Calculated properties

Calculations on SnCuF6 [R-3] (uniaxial strain ε = +2% along [0001]) with DFT-PBEsol yield a mean ε_trans of -1.251 %. With DFT (LDA), we obtain for GaIn2SbAs2 [Imm2] a theoretical band gap E_g of 0.0 eV.